Simulation summary

Cd₃ZnTe₄ in Cm, monoclinic, -1.5% biaxial strain in the (001) plane; bond-order (force field); E_strain 3.029 meV per atom; mean in-plane stress σ_∥ (positive = tensile) -1.011 GPa
HfSnS₂Se₂ in C2, monoclinic; HSEsol; calculated E_g 1.83 eV
Zr8Al4CN3 in P-3m1; DFT-PBEsol; formation enthalpy -1.10 eV/atom
HfTiSn2O8 in P3m1; DFT-PBE (remark: doubtful); hole effective mass m_h* harmonically averaged over directions 3.972 m_0
CuCaAlAs₂ in Pmmm, orthorhombic; PET-OMat-S (machine-learned potential) (remark: without LO-TO splitting); highest Γ-point phonon frequency 228 cm-1
Ge2HfN4 in Pm, +3% biaxial strain in the (010) plane; DFT-PBEsol; longest N–X distance (X = first-shell neighbor) 2.139 Å; ε_⊥ (normal to the (010) plane) -1.450 %
Ta₂NbAsO₁₀ in Amm2, orthorhombic, +1.5% biaxial strain in the (001) plane; HSE06@PBE; calculated E_g 4.74 eV
cubic Laves phase LaAl₂; PW91; formation enthalpy -0.49 eV/atom [experiment: formation enthalpy = -36 kcal/mol (298 K)]